Simulation summary

compound  symmetry  case  method  result
fcc lanthanum  -  (001) slab, 20.6 Å thick film  r²SCAN  average nearest-neighbour interatomic distance 3.647 Å; extent of the slab's atomic coordinates along the surface normal 18.07 Å; shortest interatomic distance 3.602 Å
2H-gallium arsenide  -  (10$\bar{1}$0) slab, 14.1 Å thick film  PBE  average nearest-neighbour interatomic distance 2.470 Å; extent of the slab's atomic coordinates along the surface normal 12.28 Å; shortest interatomic distance 2.403 Å
tetragonal NiCuSrAs$_2$  I$\bar{4}$m2, #119  (100) slab, 8.3 Å thick film  PBEsol  average nearest-neighbour interatomic distance 2.484 Å; extent of the slab's atomic coordinates along the surface normal 6.759 Å; shortest interatomic distance 2.277 Å
L21 SnFeRu$_2$  -  (110) slab, 6.5 Å thick film  PBEsol  average nearest-neighbour interatomic distance 2.584 Å; extent of the slab's atomic coordinates along the surface normal 4.903 Å; shortest interatomic distance 2.539 Å
wurtzite CdTe  P63mc  (11-20) surface, 14.0 Å film  PBE  average nearest-neighbour interatomic distance 2.823 Å; extent of the slab's atomic coordinates along the surface normal 12.07 Å; shortest interatomic distance 2.785 Å
TiVW2N2  Imm2  (100) surface, 6.3 Å film  PBE  average nearest-neighbour interatomic distance 2.037 Å; extent of the slab's atomic coordinates along the surface normal 4.626 Å; shortest interatomic distance 1.928 Å
Ti2SiGe  C2/m  (010) surface, 7.3 Å film  PBE  average nearest-neighbour interatomic distance 2.634 Å; extent of the slab's atomic coordinates along the surface normal 5.904 Å; shortest interatomic distance 2.562 Å
CoSi$_2$ (cobalt disilicide)  -  (111) slab, roughly 9 Å in thickness, outermost Si sites occupied by V  PBEsol  average nearest-neighbour interatomic distance 2.293 Å; thickness t measured between outermost atomic centres 7.650 Å; distance from a substituted site to the nearest host atom in the film 2.300 Å
CsCl-type CoTi  -  (110) slab, 10.5 Å thick film  PBE  average nearest-neighbour interatomic distance 2.504 Å; extent of the slab's atomic coordinates along the surface normal 8.537 Å; shortest interatomic distance 2.379 Å
tetragonal Sc$_4$YN$_5$  I4/m, #87  (001) slab, 9.2 Å thick film  PBE  average nearest-neighbour interatomic distance 2.217 Å; extent of the slab's atomic coordinates along the surface normal 7.117 Å; shortest interatomic distance 2.187 Å
rhombohedral InAl$_3$AsSb$_3$  R3m, #160  (11$\bar{2}$0) slab, 13.0 Å thick film  PBEsol  average nearest-neighbour interatomic distance 2.580 Å; extent of the slab's atomic coordinates along the surface normal 12.29 Å; shortest interatomic distance 2.439 Å
orthorhombic ZnCuNiPt  Pmm2, #25  (110) slab, 8.7 Å thick film  PBE  average nearest-neighbour interatomic distance 2.571 Å; extent of the slab's atomic coordinates along the surface normal 6.821 Å; shortest interatomic distance 2.531 Å